First-principles data

r2SCAN predicts that an O vacancy (charge +1; the missing O was bonded to 3 In and 1 Ga; nearest metals In at 2.0 Å, In at 2.1 Å, In at 2.4 Å, Ga at 2.4 Å and Ga at 2.9 Å) in amorphous InGaZnO4 (remark: not checked against measurements; a learned potential made the glass; this form is never the stable one in HSE06) has an rms EPR linewidth ΔB_rms (whole pattern, In, Ga and H hyperfine structure) of 450.9 mT, a second-moment width √M2 of the full In, Ga and H ESR hyperfine envelope omitting the nucleus with the largest share of M2 of 41.1 mT and a fractional spin participation ratio in a supercell of approximately 170 atoms of 0.041.